{"compound": "CsKNa2Se2", "space_group": "P21/m, No. 11", "method": "PBEsol", "me* [m_0]": 0.24}
{"compound": "K2Pb2Ge2O7", "space_group": "P-3, No. 147", "method": "r2SCAN", "mean atomic volume [Å3/atom]": 17.6}
{"compound": "In3S4", "space_group": "I41/amd", "system": "Ru substituting for In (6-fold site), 1 in 12", "method": "PBEsol+DMFT", "highest long-lived on-site d-electron moment in the paramagnetic (PM) phase [μ_B]": 0.038, "maximum equal-time d-shell moment [μ_B]": 1.306}
{"compound": "CrHfCN", "space_group": "Cm, No. 8", "system": "vanadium-on-Cr substitution, 1 out of 8", "method": "PBEsol", "remark": "doubtful: the moment doesn't fit the electron count, so bands are partly filled on this k-mesh", "total magnetic moment per cell [μ_B]": 1.137, "maximum site-projected spin moment [μ_B]": 1.847}
{"compound": "Re4Al11", "space_group": "P-1, No. 2", "system": "neutral vacant Al site (Va_Al) (site 4 of 6), rhenium-rich, 30 atoms/cell", "method": "MACE-MPA-0 (machine-learned potential)", "ΔEf [eV]": 1.44}
{"compound": "CrPd8", "space_group": "I4/mmm", "system": "(100) surface, 8.2 Å film", "method": "HSE03", "remark": "not the ground state; doubtful", "vacuum work function [eV]": 4.56}
{"compound": "V4CrMn (110)", "space_group": "P4/mmm, No. 123", "system": "8.1 Å thick", "method": "PBEsol", "DOS within ~0.2 eV of EF [states/eV per atom]": 1.060}
{"compound": "LaPdGa2Si (100)", "space_group": "Imm2, No. 44", "system": "6.3 Å thick", "method": "PET-MAD-S 1.6 (machine-learned potential)", "surface formation energy [J m-2]": 1.12}
{"compound": "VCoAs (001)", "space_group": "Pnma, No. 62", "system": "13.7 Å thick", "method": "PBEsol", "remark": "doubtful", "net spin moment [Bohr magnetons per atom]": 0.12}
{"compound": "RhZn7", "space_group": "Fm-3m, No. 225", "method": "LDA", "DOS within ~0.4 eV of EF [states/eV per atom]": 0.328}
{"compound": "Ti2PtSe6", "space_group": "P-31m, No. 162", "method": "rev-vdW-DF2", "C44 [GPa]": 9.37, "largest normal-mode wavenumber at the simulation cell's Brillouin-zone center [1/cm]": 270.8, "Poisson's ratio νH in the Hill approximation": 0.317}
{"compound": "RuRh2Ga3", "space_group": "P-3m1, No. 164", "system": "neutral vacant Ru site (Va_Ru), 36-atom cell, chemical potentials of the pure elements", "method": "PET-MAD-S 1.6 (machine-learned potential)", "ΔEf [eV]": 0.59}